Computed values

[HISS] FePtCu in Imm2, (010) surface, 9.1 Å film: work function = 4.44 eV
[rev-vdW-DF2+SOC] Pd3NiCu2 in P4/mmm, no. 123, (110) face, 6.2 Å film: electronic DOS in a window of about ±0.2 eV centered on the Fermi energy = 0.986 states/eV per atom, maximum site-projected spin moment = 0.953 Bohr magnetons, maximum absolute site-resolved orbital moment m_orb = 0.158 Bohr magnetons
[PBEsol] Ba3In2Ge2 in Immm, no. 71: Debye temperature from elastic constants = 194.5 K
[r2SCAN] TiVO4 in I41md, no. 109, F_{O} defect (next to 1 Ti and 2 V), 1 in 24: energy of substitution = -1.46 eV